According to DFT (r2SCAN), tetragonal VAg2LiS4 (space group P-42m, No. 111) has a ΔHf of -0.68 eV/atom.
According to DFT (r2SCAN), tetragonal V2TiO3 (space group P4/mmm, No. 123) has a ΔHf of -2.38 eV/atom.
At the DFT (r2SCAN) level, EuPtTlSn (space group Cmc21) shows a ΔHf of -0.69 eV/atom.
At the r²SCAN+rVV10 level, tetragonal TlNaS (space group P4/nmm, No. 129) shows a ΔHf of -0.79 eV/atom.
According to r²SCAN+U, tetragonal VSmNaO4 (space group P-42_1m, No. 113) has a ΔHf of -2.93 eV/atom.
At the BEEF-vdW level, tetragonal GaSc (space group P4/mmm, No. 123) shows a ΔHf of -0.57 eV/atom.
At the DFT (r2SCAN) level, La5NiSn2 (space group Fmmm) shows a ΔHf of -0.59 eV/atom.
At the r²SCAN+U level, orthorhombic Co2SrBaO5 (space group Pmmm, No. 47) shows a ΔHf of -2.04 eV/atom.
At the hybrid DFT (HSE06) level, CsLuS2 (space group P63/mmc) shows a ΔHf of -1.98 eV/atom.
According to r²SCAN+U, tetragonal MnPbO3 (space group P4mm, No. 99) has a ΔHf of -1.56 eV/atom.
At the r²SCAN+rVV10 level, monoclinic MoOCl (space group P2_1/m, No. 11) shows a ΔHf of -1.33 eV/atom.
At the r²SCAN+rVV10 level, orthorhombic MoBrCl2 (space group Cmc2_1, No. 36) shows a ΔHf of -1.09 eV/atom.
At the DFT (r2SCAN) level, cubic PaAcRa2O6 (space group Fm-3m, No. 225) shows a ΔHf of -3.42 eV/atom.
At the r²SCAN+rVV10 level, triclinic In2ZnNa2S5 (space group P-1, No. 2) shows a ΔHf of -1.00 eV/atom.
According to DFT-PBE, monoclinic Lu4Pr2O9 (space group C2/m, No. 12) has a ΔHf of -3.38 eV/atom.
According to DFT-PBE, hexagonal Mn2La3I (space group P-62m, No. 189) has a ΔHf of 0.17 eV/atom.
According to r²SCAN+U, rhombohedral TiFe2NiO6 (space group R3, No. 146) has a ΔHf of -2.08 eV/atom.
At the DFT (r2SCAN) level, monoclinic V2Ag6F9 (space group C2/c, No. 15) shows a ΔHf of -1.97 eV/atom.
According to DFT (r2SCAN), K2CoH7 (space group P63mc) has a ΔHf of -0.22 eV/atom.
At the r²SCAN+rVV10 level, Li2MgPd3In2 (space group Immm) (no spin) shows a ΔHf of -0.57 eV/atom.
According to DFT (r2SCAN), triclinic Zn4Pd3 (space group P-1, No. 2) has a ΔHf of -0.52 eV/atom.
According to r²SCAN+rVV10, trigonal RuLiCs2I6 (space group P-3m1, No. 164) has a ΔHf of -1.05 eV/atom.
At the DFT (r2SCAN) level, orthorhombic ZrCaRbF7 (space group Cmcm, No. 63) shows a ΔHf of -3.96 eV/atom.
According to DFT-PBE, Li4In3I13 (space group P-43m) has a ΔHf of -0.78 eV/atom.